DFT results

At the rMS-RPBEl level, a (001) slab of SiGe (#58) (7.9 Å film, hydrogen-capped) shows an ionization energy of 4.63 eV.

At the HSE06 level, a neutral Ga interstitial in InGa4AsSb4 (R3m) (30-atom cell) shows a density of states within about 0.4 eV of the Fermi level of 0.144 states/eV per atom.

According to HSE06, ZnMgTe2 (#62) has a calculated smallest direct gap of 2.657 eV.

At the PBEsol level, a (110) slab of AlRu2W (#123) (4.2 Å film) shows a calculated band gap of 0.00 eV.

At the HSE06 level, TaLaSr2O6 (#12) shows a mean distance from Sr to its 5 nearest neighbours of 2.568 Å.

According to r2SCAN, the (110) surface of TiVRuSn (F-43m) (6.7 Å film) has a calculated band gap of 0.00 eV.

According to r2SCAN, the (100) surface of SrMg2Ag4 (I4/mmm) (10.7 Å film) has a calculated band gap of 0.00 eV.

At the PBEsol level, the (001) surface of AuBiTe (P213) (3.4 Å film) shows a surface energy of 0.25 J/m2.

At the vdW-DF-cx level, a (010) slab of beta-NaFeO2-type zinc germanium nitride (12.8 Å film) shows an electron affinity of 4.18 eV.

According to r2SCAN+rVV10, the (110) surface of Sc3ZnAl2 (P4/mmm) (4.6 Å film) (remark: doubtful: the cells may differ in a second way, such as a distortion that only some of them made, so their differences needn't come from the stated change) has a surface energy of 1.50 J/m2.

At the rVV10 level, SnMgGe2O6 (#146) shows an elastic constant C33 of 55.23 GPa, an elastic constant C44 of 20.94 GPa and a Poisson's ratio (Hill average) of 0.232.

At the vdW-DF level, a rhenium substitutional on nickel (Re_Ni) in β-nickel monoaluminide (1 in 16) shows a density of states within about 0.4 eV of the Fermi level of 0.461 states/eV per atom.

According to PBEsol, Ba2SrZn2Ga2 (R-3m) has a calculated band gap of 0.00 eV.

According to HSE06, a silver substitutional on zinc (Ag_Zn) in GaZnMg (#187) (1 in 12) has a density of states within about 0.4 eV of the Fermi level of 0.269 states/eV per atom.

According to PBEsol, a (100)-oriented film of PdBaGe3 (about 9 Å thick, with Ni for the outermost Pd) has a work function of 3.67 eV.

At the HSE06 level, a (11-20) slab of ZnHg2MgTe4 (#160) (4.5 Å film) shows a calculated band gap of 2.55 eV.

At the PBEsol level, Cr substituting for Rh in RhSn2 (I4/mcm) (1 in 8) (remark: doubtful) shows a net spin moment of the cell of 2.455 μB.

At the r2SCAN level, a (11-20) slab of GaZnRu2Sc4 (#166) (6.9 Å film) shows a mean distance to the nearest neighbour of 2.741 Å, a distance between the film's outermost nuclei of 4.704 Å and a shortest distance between two atoms of 2.608 Å.

At the r2SCAN level, Tl3AsSeS2 (Cm) shows a density of 6.904 g/cm³, a mean distance to the nearest neighbour of 2.609 Å, a lattice constant a of 7.209 Å, a lattice constant b of 10.28 Å, a lattice constant c of 6.085 Å and a β of the conventional cell of 117.5 °.

At the HISS level, a (010) slab of V2Sc2O7 (#12) (4.4 Å film) shows a net moment of 0.18 μB/atom.

At the HSE06 level, a (010) slab of HfZn2O4 (#55) (4.8 Å film) shows a calculated smallest direct gap of 4.555 eV.

According to WC, a (110) slab of PdSr3Ba (#36) (14.8 Å film) has a calculated band gap of 0.00 eV.

According to PET-OMAD-S (machine-learned potential), a (110) slab of Au4HfMg3 (#123) (9.1 Å film) has a surface energy of 1.05 J/m2.

At the mBEEF level, a neutral antimony vacancy (V_Sb) (site 5 of 6) in Al4GaInSb6 (#1) (24-atom cell) (remark: doubtful) shows a net spin moment of the cell of 0.333 μB and a largest spin moment on one atom of 0.027 μB.

According to PBEsol, a neutral Se-on-S antisite (site 1 of 2) in Cd4SSe3 (Pm) (32-atom cell, from the pure elements) has a defect formation energy of 0.14 eV.

According to BEEF-vdW, a bismuth substitutional on tin (Bi_Sn) in ZrSn2F8 (#12) (1 in 6) (remark: doubtful: it includes the strain energy of another functional's geometry) has a substitution energy of 1.72 eV.

At the BEEF-vdW level, a (11-20) slab of Ta2CN (#187) (6.0 Å film) shows a work function of 4.65 eV.

At the GAM level, a molybdenum substitutional on tantalum (Mo_Ta) in M'-yttrium tantalate (1 in 4) (remark: doubtful: it includes the strain energy of another functional's geometry) shows a substitution energy of 3.50 eV.

At the r2SCAN+D4 level, a neutral F vacancy in KCuF3 (Pm-3m) (40-atom cell) shows a density of states within about 0.4 eV of the Fermi level of 0.327 states/eV per atom.

At the HISS level, a (010) slab of Sc3GeTe2 (#70) (8.5 Å film) shows a density of states within about 0.2 eV of the Fermi level of 0.307 states/eV per atom.

According to r2SCAN+D3(BJ), silver tricyanomethanide (AgC4N3) (#46) (remark: doubtful: it relaxed to a cell whose proportions differ from the given one's by over 8%) has a volume of 14.9 Å³/atom.

At the r2SCAN level, a neutral O interstitial in CoPt2Ni2 (R3m) (35-atom cell) shows a density of states within about 0.4 eV of the Fermi level of 0.912 states/eV per atom, a spin polarisation near the Fermi level of -54.92 %, a net spin moment of the cell of 29.35 μB and a largest spin moment on one atom of 2.118 μB.